ordered Pt$_{5}$Sn$_{0.5}$Ge$_{0.5}$ [P$\bar{1}$] was studied in r²SCAN, where its ρ equals 18.93 g/cc, its avg. NN distance r$_{NN}$ equals 2.677 Å, its cell length a equals 4.795 Å, its unit cell dimension b equals 6.201 Å, its unit-cell parameter c equals 6.933 Å and its Sn-site bond length averaged over the 8 nearest neighbours equals 2.784 Å.

Ta6Cr2MoCo3 [Immm] was studied in HSE06, where its calculated electronic band gap equals 0.0 eV.

BeZnSe2 [P-4m2] was studied in HSE06, where its calculated electronic band gap equals 3.5 eV.

W$_{2}$ZnSe$_{4}$ [Fd$\bar{3}$m] was studied in r²SCAN, where its lowest zone-center optical phonon frequency (negative if imaginary) equals -279.3 cm^-1.

Mg3Sc3Au2 [P-62m] was studied in HSE06, where its calculated electronic band gap equals 0.0 eV.

BaAgGa$_{3}$ [I4mm] (+1.6% biaxial strain parallel to (001)) was studied in HSE06 (remark: doubtful), where its elastic strain energy equals 2.166 meV/atom.

B2PAs [P-4m2] (+1.5% biaxial strain in the (100) plane, other dimensions held) was studied in TASK, where its calculated minimum vertical band gap equals 1.524 eV.

Within r²SCAN-L, Ta$_{2}$PtAg$_{3}$ [R$\bar{3}$m] is found to have a D(E) averaged from about 0.2 eV below to about 0.2 eV above E$_{F}$ of 1.291 states/eV per atom.

CsScS$_{2}$ [P6$_{3}$/mmc] was studied in LDA, where its static ε$_{r}$ equals 15.

Within MS-B86bl, Cu3VSe3Te [R3m] (on the lattice of Cu3VS3Te) is found to have a calculated electronic band gap of 0.8 eV.

Ca4Zn [I4/m] was studied in PBEsol, where its D(E) averaged from about 0.2 eV below to about 0.2 eV above E$_{F}$ equals 0.986 states/eV per atom, its Hill-averaged shear modulus G$_{H}$ equals 10.19 GPa, its Hill-averaged Young's modulus equals 26.46 GPa, its c$_{11}$ equals 31.71 GPa, its c$_{12}$ equals 20.47 GPa and its c$_{13}$ equals 11.03 GPa.

Within PBEsol, trimanganese silicide [Pm$\bar{3}$m] (lattice fixed to that of Mn$_{3}$Ge) (remark: without LO-TO splitting) is found to have a highest Γ-point phonon frequency of 342 cm^-1.

Cs$_{2}$MnCl$_{5}$Br [I4mm] was studied in PBEsol, where its lowest zone-center optical phonon frequency (negative if imaginary) equals 47.30 cm^-1.

Within PBEsol, LaYBi$_{2}$ [R$\bar{3}$m] (-0.5% biaxial strain parallel to (10$\bar{1}$0)) is found to have a cell volume per atom of 33 Å³/atom.

PdPtNi2GeSi [P4mm] (-2.4% uniaxial strain along [110]) was studied in SG4, where its cell volume per atom equals 13 Å³/atom.

Ag$_{2}$ZrP$_{2}$ [P$\bar{3}$m1] was studied in HSE06, where its Hill-averaged shear modulus G$_{H}$ equals 53.90 GPa, its Hill-averaged Young's modulus equals 138.3 GPa, its c$_{11}$ equals 185.7 GPa, its c$_{12}$ equals 80.26 GPa, its c$_{13}$ equals 73.61 GPa and its c$_{33}$ equals 139.9 GPa.